Computed values

Compound; Space group; Functional; Density ρ [g/cm3]; Energy relative to competing phases [meV atom⁻¹]; Atomization energy per atom [eV per atom]; D(EF) [per eV per atom]
Hf3Cu4Si2; #189; r2SCAN meta-GGA; 10.44; -27; 5.42; 0.33